According to r²SCAN+rVV10, the reaction O-AlMeCl* + NH3 → O-AlCl(NH2)* + CH4 (co-reactant's ligand exchange; following O-H* + AlMe2Cl → O-AlMeCl* + CH4; the grafted Al is bonded to one O and one OH of the surface) on α-cristobalite SiO2(101) with 4.9 single silanols per nm² (1.63 nm² cell) has a length of the new Al-N bond in the product of 1.81 Å and a length of the new H-O bond in the product of 1.00 Å.

At the LAK on r²SCAN geometries level, an O atom (bonded to 2 In and 2 Zn; 2.97 Å from the defect) at an O vacancy holding one H (charge +1; as H on metal; the missing O was bonded to 3 In and 1 Zn; nearest metals Zn at 2.0 Å, In at 2.0 Å, In at 2.7 Å, In at 3.1 Å and Ga at 3.3 Å) in InGaZnO4 quenched into the amorphous state at 3 K ps⁻¹ (remark: such values missed their lab check; a learned potential made the glass; the sign means little, as η is near 1) shows a quadrupole coupling C_Q of ¹⁷O of 2.14 MHz.

At the rev-vdW-DF2//r²SCAN+rVV10 level, the reaction H2 → H* + H* on clean Ru(0001) surface (surface cell area 1.01 nm²) (remark: not checked against measurements) shows a reaction energy (from the separated reactants to the adsorbed products) of -1.17 eV.

According to HSE06 ΔSCF on r²SCAN geometries, a nearest-neighbor S_{O}–N_{i} pair in monoclinic hafnium oxide (charge -3, on the O site with 3 Hf at 2.04 to 2.14 Å, atom: N with 4 Hf at 2.06 to 2.16 Å and 3 O at 2.41 to 2.59 Å, part of the defect) (remark: such values missed their lab check) has a core-level N 1s binding-energy shift (relative to N on O's site at charge -1) of -0.63 eV.